First-principles data

Within r2SCAN, a substitutionally disordered alloy of (GaxY1−x)2Se3 (x = 0.9375) (No. 9) is found to have a mean nearest neighbour distances (Ga–Se) of 2.43 Å and a mean nearest neighbour distances (Y–Se) of 2.74 Å.
A random alloy of Ge0.744Sn0.256 (Fd-3m) was studied in r2SCAN, where its mean nearest neighbour distances (Ge–Ge) equals 2.49 Å, its mean nearest neighbour distances (Ge–Sn) equals 2.63 Å and its mean nearest neighbour distances (Sn–Sn) equals 2.77 Å.